DFT results

compound  space group  system  functional  remark  result
Cu(111) (clean surface)  -  inhibitor layer of aniline (bound by aniline → C6H6N* + ½ H2), lateral cell area: 1.48 nm²  rev-vdW-DF2//r²SCAN+rVV10  r2SCAN+rVV10 missed its lab check on layers' densities and losses  reaction energy per added molecule from 4 to 4.7 per nm² 0.21 eV
amorphous In-Ga-Zn oxide (In:Ga:Zn = 1:3:2)  -  Ga atom (bonded to 4 O at 1.85 to 1.88 Å) (the lower in coupling of 2 such), defect-free, quenched sample 7  DFT-r2SCAN  such values missed their lab check; a learned potential made the glass  ⁷¹Ga quadrupolar coupling constant C_Q -14.7 MHz; asymmetry parameter η of the electric field gradient tensor 0.62
a-InGaZnO4 at a low density of 5.53 g/cm³  -  O atom (of a hydroxyl; neighbours In at 2.13 Å (which has 5 O), In at 2.16 Å (6 O); H at 0.982 Å; 0.98 Å from the defect) at interstitial H (charge -1; as a hydroxyl; nearest metals Zn at 2.3 Å, In at 2.5 Å, In at 2.6 Å, In at 3.0 Å and Ga at 3.5 Å)  DFT-r2SCAN  not checked against measurements; a learned potential made the glass; metals trap two of the electrons, and in HSE06 such forms are almost never as stable as charge +1; includes a lasting rearrangement of the glass; without the cell's charged background, about 0.2 eV higher per unit of positive charge; with the core hole its sign may differ  initial-state oxygen 1s core-electron binding energy minus its mean value in the film without defects -0.02 eV; ΔEB(O 1s, initial state) with respect to the same site in the defect-free cell 0.24 eV
alpha-alumina  -  As in an interstitial position, direction-averaged, q = +3, n_def = 1e20 cm⁻³, carrier-phonon scattering not included  PBEsol (partly with r²SCAN force constants) + T-matrix and Boltzmann transport  the same calculation in r2SCAN missed its lab check on dopants that give free carriers; the defect's scattering is probably a little low  κph at 300 K for a 20 nm phonon-boundary scattering length 8.92 W/m·K; κph at 300 K for a 100 nm phonon-boundary scattering length 13.3 W/m·K; κph at 300 K for a 1000 nm phonon-boundary scattering length 19.6 W/m·K
LaAu  Pnma, no. 62  r2SCAN-relaxed structure, b < c < a  HSE06 + Boltzmann transport with a constant mean free path  the same calculation in r2SCAN missed its lab check; a component's sign depends on the scattering that is assumed  ordinary Hall coefficient R0 at 295 K in a weak field parallel to a (negative for electron-like carriers) -2.46 ×10⁻¹⁰ m³/C; low-field Hall coefficient R0 for H ∥ b at T = 295 K -2.11 ×10⁻¹⁰ m³/C; ordinary weak-field Hall coefficient at 295 K with the field along the c axis (negative for electron-like carriers) -7.54 ×10⁻¹⁰ m³/C; ordinary RH at 295 K (low-field limit, directional average, negative if electron-like) -4.04 ×10⁻¹⁰ m³/C
gaseous InMe(NEt2)⁺  -  singlet, cation of: (diethylamido)(methyl)indium  ωB97X-D3(BJ)  -  energy of zero-point vibrations 4.775 eV
SiCl3 adsorbed on Sc/Si-terminated ScSi(010) (axes c < a < b)  -  -  rev-vdW-DF2  this method missed its lab check; the program warned about an electronic state; some starts fell apart, so it may be short-lived  formation energy relative to HCl(g), SiH4(g) and H2(g) -4.71 eV
α-quartz GeO2  P3121  Y on Ge's site  DD-RSH-CAM  this method missed its lab check on levels  zero-phonon line energy E_ZPL for capture of an electron by the defect with charge 0 4.86 eV; Franck–Condon shift for electron capture at charge 0 1.96 eV; average vibrational quantum for electron capture by a centre of charge 0 53 meV; Huang–Rhys factor (lower bound) for electron capture in the 0 charge state 36.9; classical energy barrier to non-radiative electron capture by the defect in charge state 0 1.08 eV; free-to-bound emission peak (radiative electron capture, initial q = 0) 2.90 eV